DFT results

Task: estimate the r²SCAN result for a Si-for-Al substitution (Si_Al) in Ag4Zn2Al (Cmmm, no. 65) (substituted fraction x = 1/4) (remark: doubtful).
Answer: substitution energy 0.7 eV

Q: What does r²SCAN give for an Yb-for-Ca substitution (Yb_Ca) (site 1 of 2) in Ca2InGaN2 (P4mm, no. 99) (substituted fraction x = 1/8) (remark: doubtful: a missing or small moment may come from starting with too little spin, or none)?
A: The substitution energy is -0.7 eV.